Relaxed structures from a DFT study of the gas-phase protolysis TaBr3F2 + HF → TaBr2F3 + HBr

They can include metastable forms and fragments. Learned potentials proposed many of the starting structures.

A free molecule (3 Br, 2 F and 1 Ta atoms, singlet), relaxed in ωB97X-D3(BJ):
6
pbc="F F F"
Ta 0 0 0
Br -2.18 -0.13 1.036
Br 1.508 -1.883 0.119
Br 0.676 2.011 -1.156
F -0.72 -0.675 -1.593
F 0.716 0.678 1.594

The reactants' complex (3 Br, 3 F, 1 H and 1 Ta atoms, singlet), relaxed in ωB97X-D3(BJ):
8
pbc="F F F"
Ta -0.054 0.36 -0.414
Br -2.325 1.115 0.064
Br 2.068 -0.965 -0.085
Br 0.519 1.623 -2.356
F -0.743 -1.181 -1.211
F 0.594 1.49 0.923
F -0.447 -0.997 1.525
H 0.389 -1.445 1.554
